When Ba2LaPd4Sn3 in C222 is calculated with GGA-PBEsol, the density of states N(E) averaged over approximately E$_{F}$ ± 0.4 eV is 0.621 states/eV per atom.
We ran WC on a Nb dopant on a Sc site (8-fold site) in Sc$_{5}$Ge$_{3}$ in P6$_{3}$/mcm (10% Nb substitution) and found that its density of states N(E) averaged over approximately E$_{F}$ ± 0.4 eV is 0.732 states/eV per atom.
When Se substituting for Te in Hf3Te in P1 (1 in 8) is calculated with r²SCAN, the density of states N(E) averaged over approximately E$_{F}$ ± 0.4 eV is 0.602 states/eV per atom.
When a neutral Te interstitial in Cd5HgSe4Te2 in Cm (36-atom cell, from the pure elements) is calculated with r²SCAN, the formation energy is 1.8 eV.
We ran DFT-LDA on a P dopant on a N site (site 2 of 2) in Sc$_{5}$MoN$_{6}$ in C2/m (1 out of 18) and found that its density of states N(E) averaged over approximately E$_{F}$ ± 0.4 eV is 0.365 states/eV per atom.
When a (010) slab of Ag$_{3}$Cd$_{2}$BiO$_{6}$ in C2/m (thickness t = 15.2 Å) is calculated with HSE, the theoretical E$_{gap}$ is 0.9 eV.
We ran HSE on a (0001) surface slab of Co (cobalt metal) (approximately 10 Å thick, with Ir on the outermost Co sites) and found that its theoretical E$_{gap}$ is 0.0 eV.
When AlAsO$_{4}$ (aluminum orthoarsenate) in Cmmm is calculated with MACE-MPA-0 (machine-learned potential) (remark: without LO-TO splitting), the highest-frequency Γ mode without LO–TO splitting is 795 cm⁻¹.
We ran r²SCAN+SOC on a neutral Al vacancy (site 1 of 2) in In2Al2N3P in P3m1 (32-atom cell, from the pure elements) and found that its formation energy is 4.7 eV.
We ran rMS-RPBEl on a (010) slab of In$_{3}$SbS$_{6}$ in P2$_{1}$/m (thickness t = 5.8 Å) (remark: doubtful: it includes the strain energy of another functional's geometry) and found that its surface energy per unit area is 0.4 J/m2.
We ran GGA-PBEsol on CaMg$_{6}$Zn$_{6}$ in P6/mmm and found that its density of states N(E) averaged over approximately E$_{F}$ ± 0.4 eV is 0.315 states/eV per atom.
When a nanosheet of RhTeCl in C2/m (1-layer-thick film) is calculated with HSEsol, the electron affinity (EA) is 4.2 eV.
When CsHSe in P2$_{1}$/m is calculated with r²SCAN+SOC, the hole eff. mass (directional harmonic avg.) is 1.010 m0.
When a (100) slab of CaMgGe in P4/nmm (thickness t = 13.1 Å) is calculated with HSE, the theoretical lowest direct bandgap is 0.475 eV.
When BaPbRhGe$_{2}$ in Fmm2 is calculated with GGA-PBEsol, the density of states N(E) averaged over approximately E$_{F}$ ± 0.4 eV is 0.425 states/eV per atom, the G$_{VRH}$ is 35.81 GPa, the Hill Young's modulus E$_{H}$ is 93.28 GPa, the ν$_{H}$ is 0.302, the polycrystalline P-wave velocity is 3.853 km/s and the isotropic aggregate V$_{S}$ is 2.051 km/s.
We ran r²SCAN on a Ru dopant on a Co site (site 2 of 2) in Hf$_{3}$Zr$_{3}$Co$_{4}$Si$_{6}$ in Amm2 (1 out of 12) and found that its length of lattice vector a is 12.82 Å, its cell parameter along the b axis is 3.824 Å, its cell parameter along the c axis is 9.990 Å, its ⟨d$_{NN}$⟩ (dopant site, 4-fold coordination) is 2.385 Å and its change in average atomic volume is 0.718 %.
When Hf$_{3}$Zr$_{4}$Sc$_{5}$Co$_{2}$Bi$_{4}$ in Amm2 is calculated with r²SCAN+rVV10, the density of states N(E) averaged over approximately E$_{F}$ ± 0.4 eV is 0.747 states/eV per atom and the E$_{mix}$ (ref. Hf$_{4}$Zr$_{2}$CoBi$_{2}$ and Zr$_{2}$Sc$_{4}$CoBi$_{2}$, both Amm2) is 38.17 meV/atom.
When an Os dopant on a Fe site in MnFePt$_{4}$Ga$_{2}$ in P4/mmm (1 out of 4) is calculated with r²SCAN, the energy of substitution is 1.6 eV.
We ran HSE on Nb$_{2}$Cr$_{3}$C$_{2}$ in C2/m and found that its density of states N(E) averaged over approximately E$_{F}$ ± 0.4 eV is 0.376 states/eV per atom.
We ran OFR2 on a Re dopant on a Nb site in A15 Nb$_{3}$Te (1 out of 24) (remark: doubtful: it includes the strain energy of another functional's geometry) and found that its energy of substitution is 1.3 eV.
When the (101) surface of Ti3GaN in P4/mbm (13.5 Å film) is calculated with r²SCAN, the vacuum work function is 3.3 eV.
We ran PET-OMAD-S (machine-learned potential) on Zr3RuRh2 in P-3m1 and found that its G$_{VRH}$ is 30.41 GPa, its Hill Young's modulus E$_{H}$ is 86.17 GPa, its elastic stiffness constant C$_{11}$ is 225.7 GPa, its elastic stiffness constant C$_{12}$ is 152.0 GPa, its elastic stiffness constant C$_{13}$ is 140.3 GPa and its elastic stiffness constant C$_{33}$ is 237.7 GPa.
When Co2Cu2Ni in C2/m is calculated with EAM (force field), the incompressibility is 157 GPa.
When a (110) surface slab of MnBiO$_{4}$ (thickness t ≈ 8 Å (ordered-cell indices), S substitution at the outermost O sites) is calculated with HSE, the net spin moment is 0.3 μB per atom.
We ran MACE-MPA-0 (machine-learned potential) on neutral O at an interstitial site in Hf$_{2}$Ti$_{4}$In$_{3}$ in C2/m (27-atom simulation cell, with respect to the elemental phases) and found that its formation energy is -4.8 eV.
We ran HSE on the (100) surface of LuScO3 in Pnma (11.3 Å film) and found that its theoretical lowest direct bandgap is 4.625 eV.
When a (100) slab of Zr$_{2}$CoNi in P2$_{1}$/m (thickness t = 9.8 Å) is calculated with HSE (remark: doubtful: it includes the strain energy of another functional's geometry), the surface energy per unit area is 1.6 J/m2.
We ran GGA-PBEsol on a (110) slab of Fe$_{2}$CoPt$_{2}$Ni in P4mm (thickness t = 3.7 Å) and found that its density of states N(E) averaged over approximately E$_{F}$ ± 0.2 eV is 1.074 states/eV per atom, its spin polarisation of the electronic states near the Fermi level is -59.03 % and its highest spin magnetic moment among all atomic sites is 3.117 μB.
We ran GGA-PBEsol on a (110) slab of CuBO$_{2}$ in I$\bar{4}$2d (thickness t = 6.1 Å) and found that its surface energy per unit area is 0.5 J/m2.
We ran vdW-DF3-opt2 on a (001) slab of Cs$_{2}$CaF$_{4}$ in I4/mmm (thickness t = 22.1 Å) and found that its IP is 6.2 eV.
When a (110) slab of CaAuInGa in C2/m (thickness t = 8.2 Å) is calculated with SOGGA, the theoretical E$_{gap}$ is 0.0 eV.
We ran PBEsol+DMFT on a Zn dopant on a Ni site in wolframite-type nickel(II) molybdate (1 out of 4) (remark: not the ground state) and found that its long-time d-shell moment in the paramagnet (maximum over sites) is 1.819 μB and its largest instantaneous d-shell magnetic moment is 1.875 μB.